Simulation summary

r²SCAN+rVV10 run on C₁₀H₁₁CoNO₈ (P2₁) finished: formation energy = -0.64 eV per atom